Computed values

1. dried amorphous SiO2, with strained, exposed Si and 1.4 free OH per nm², C atom (bonded to N and 3 C; one of 2 alike) of intact adsorbed SiH2(NHtBu)2, coverage 0.69 per nm²: r2SCAN+rVV10 (remark: one small patch, and a learned potential made the glass; the surface is metastable, as it has a lower form) bond distance R(C–N) 1.49 Å, carbon–carbon bond length 1.53 Å, Δz above the uppermost heavy atom of the adsorbate-free surface 2.5 Å
2. pristine TiN (100) facet, C atom (in C4H12NSi; bonded to N and 3 C) of the adsorbed product of the step SiH2(NHtBu)2 → SiH2(NHtBu)* + NHtBu*, adsorbate coverage of 0.86 per nm²: r2SCAN+rVV10 (remark: the program warned about the relaxation's electronic state; the product may have lower forms) bond distance R(C–N) 1.49 Å, min. C-C bond distance 1.52 Å, maximum C–C bond length 1.53 Å, Δz above the uppermost heavy atom of the adsorbate-free surface 3.4 Å